Calculated properties

When one impact of a neutral 15 eV Ar atom on free-standing single-layer hexagonal BN (incident along the normal, on a line that passes 0.71 Å from B at the top and 0.73 Å from N at the top, slab at 0 K, at the moment of the greatest force on the projectile) is calculated with r2SCAN+rVV10 on r2SCAN geometries (remark: not checked against measurements; one trajectory, not a mean), the PE vs. resting slab + distant projectile is 7.22 eV.

When PtF6(g) + 3/2 CH3OH(g) → Pt(s) + 3/2 CO(g) + 6 HF(g) is calculated with optB88-vdW//rev-vdW-DF2 (remark: this method missed its lab check, putting depositions too far uphill), the ΔEel for the reaction is -6.04 eV, the Gibbs free energy of reaction at 200 °C and 1 bar partial pressure of each gas is -9.60 eV, the Gibbs free energy of reaction at 300 °C and 1 bar partial pressure of each gas is -10.29 eV and the Gibbs free energy of reaction at 400 °C and 1 bar partial pressure of each gas is -10.97 eV.